{"formula": "orthorhombic ZrSi2", "sg": "Cmcm, orthorhombic", "case": "substitutional hafnium impurity at the silicon site (Hf_Si), the lowest of the inequivalent sites", "xc": "RPBE on r2SCAN geometries", "remark": "not checked against measurements", "dissolution energy of Hf with elemental bulk Hf and Si as reference states [eV]": 1.26}